{"formula": "rhombohedral AuIn2Sn2Sb (gold indium tin antimonide)", "sg": "R-3m", "case": "neutral interstitial tin (Sn(i)), 24-site supercell", "xc": "HSE06", "remark": "doubtful: the cells may differ in a second way, such as a distortion that only some of them made, so their differences needn't come from the stated change", "density of states within about 0.4 eV of the Fermi energy [states/eV per atom]": 0.373}
{"formula": "La2Rh2Pd4B", "sg": "P4/mmm", "case": "Pt substituting for Pd (13-fold site), 1 in 16", "xc": "PBEsol", "remark": "doubtful", "density of states within about 0.4 eV of the Fermi energy [states/eV per atom]": 0.229}
{"formula": "tetragonal MgLa9Sn2 intermetallic", "sg": "P4/mmm", "case": "neutral tin-site vacancy (V(Sn)), 24-site supercell", "xc": "HSE06", "remark": "doubtful: the average over energy may be far from the value at the Fermi level itself, and can even change the other way", "density of states within about 0.4 eV of the Fermi energy [states/eV per atom]": 1.152}
{"formula": "monoclinic Ba2CuAuAs2 (barium copper gold arsenide)", "sg": "C2/m", "xc": "PBEsol", "density of states within about 0.4 eV of the Fermi energy [states/eV per atom]": 0.193, "formation energy referenced to the P63/mmc phases of BaCuAs and BaAuAs [meV per atom]": 2.719}
{"formula": "hexagonal Y10Ga3Bi3 intermetallic", "sg": "P-62m", "case": "substitutional lutetium impurity at the yttrium site (Lu(Y)) (next to 3 Bi, 2 Ga and 10 Y), substituted fraction x = 1/20", "xc": "HISS", "density of states within about 0.4 eV of the Fermi energy [states/eV per atom]": 0.442}
{"formula": "cubic Mg2Pt6B (magnesium platinum boride)", "sg": "Fm-3m", "case": "substitutional cadmium impurity at the magnesium site (Cd(Mg)), substituted fraction x = 1/8", "xc": "HSE06", "density of states within about 0.4 eV of the Fermi energy [states/eV per atom]": 0.376}
{"formula": "monoclinic C4 Mo3 N2 Ta3", "sg": "P2", "xc": "LDA", "density of states within about 0.4 eV of the Fermi energy [states/eV per atom]": 0.350}
{"formula": "TiPt3Te8", "sg": "P-3m1", "case": "Rh substituting for Pt (site 1 of 2), 1 in 12", "xc": "r2SCAN+D3(BJ)", "density of states within about 0.4 eV of the Fermi energy [states/eV per atom]": 0.465}
{"formula": "orthorhombic La5Ru2Zn intermetallic", "sg": "Fmmm", "xc": "r2SCAN", "density of states within about 0.4 eV of the Fermi energy [states/eV per atom]": 0.925}
{"formula": "BaPd4BiP2", "sg": "P4/mmm", "case": "neutral Pd vacancy, 32-atom cell", "xc": "PBEsol", "density of states within about 0.4 eV of the Fermi energy [states/eV per atom]": 0.564}
{"formula": "trigonal BaCaZn2Ga2 intermetallic", "sg": "P-3m1", "case": "substitutional thallium impurity at the gallium site (Tl(Ga)), substituted fraction x = 1/8", "xc": "vdW-DF-cx", "density of states within about 0.4 eV of the Fermi energy [states/eV per atom]": 0.529}
{"formula": "tetragonal Y2CuGa intermetallic", "sg": "P4/mmm", "case": "substitutional mercury impurity at the gallium site (Hg(Ga)), substituted fraction x = 1/8", "xc": "PBEsol", "density of states within about 0.4 eV of the Fermi energy [states/eV per atom]": 0.753}
{"formula": "cubic YIn3N4 (yttrium indium nitride)", "sg": "Pm-3m", "case": "neutral indium on the yttrium site (In(Y)), 32-site supercell", "xc": "PBEsol", "density of states within about 0.4 eV of the Fermi energy [states/eV per atom]": 0.220}
{"formula": "hexagonal MoAl5 intermetallic", "sg": "P6_322", "case": "substitutional hafnium impurity at the molybdenum site (Hf(Mo)), substituted fraction x = 1/8", "xc": "SG4", "density of states within about 0.4 eV of the Fermi energy [states/eV per atom]": 0.247}
{"formula": "TiV5", "sg": "C2/m", "case": "Sc substituting for Ti, 1 in 4", "xc": "r2SCAN+D3(BJ)-ATM", "density of states within about 0.4 eV of the Fermi energy [states/eV per atom]": 1.464}
{"formula": "rhombohedral Mg2YCu2Ge2 (magnesium yttrium copper germanide)", "sg": "R-3m", "case": "substitutional tin impurity at the germanium site (Sn(Ge)), substituted fraction x = 1/8", "xc": "PBEsol", "density of states within about 0.4 eV of the Fermi energy [states/eV per atom]": 0.229}
{"formula": "orthorhombic La2Zn5Al3 intermetallic", "sg": "C222", "case": "substitutional gallium impurity at the aluminum site (Ga(Al)) (5-fold site), substituted fraction x = 1/9", "xc": "HSE06", "density of states within about 0.4 eV of the Fermi energy [states/eV per atom]": 0.346}
{"formula": "monoclinic Mo2 Nb2 S3 Se5", "sg": "Cm", "xc": "rev-vdW-DF2", "density of states within about 0.4 eV of the Fermi energy [states/eV per atom]": 0.371}
{"formula": "monoclinic Ca3IrNi6B2 (calcium iridium nickel boride)", "sg": "C2/m", "xc": "BEEF-vdW", "density of states within about 0.4 eV of the Fermi energy [states/eV per atom]": 0.526}
{"formula": "K2TaBr4I2", "sg": "I4/mmm", "xc": "vdW-DF2", "density of states within about 0.4 eV of the Fermi energy [states/eV per atom]": 0.745}
{"formula": "Ag2Zn2Sn", "sg": "P4/mbm", "case": "Au substituting for Zn, 1 in 12", "xc": "PBEsol", "density of states within about 0.4 eV of the Fermi energy [states/eV per atom]": 0.286}
{"formula": "tetragonal TiVMoCo intermetallic", "sg": "P4mm", "case": "substitutional iron impurity at the cobalt site (Fe(Co)), substituted fraction x = 1/8", "xc": "r2SCAN+rVV10", "remark": "doubtful", "density of states within about 0.4 eV of the Fermi energy [states/eV per atom]": 0.795, "electron spin polarization in an energy window around EF [%]": 15.66, "cell spin magnetic moment [Bohr magnetons]": 4.733, "highest spin magnetic moment among all atomic sites [Bohr magnetons]": 1.844}
{"formula": "monoclinic TaW2MoSe8 (tantalum tungsten molybdenum selenide)", "sg": "Cm", "xc": "r2SCAN+D3(BJ)-ATM", "density of states within about 0.4 eV of the Fermi energy [states/eV per atom]": 0.252}
{"formula": "Y4ZnGa3", "sg": "Pmm2", "case": "neutral Ga vacancy (site 1 of 3), 32-atom cell", "xc": "PBEsol", "density of states within about 0.4 eV of the Fermi energy [states/eV per atom]": 1.028}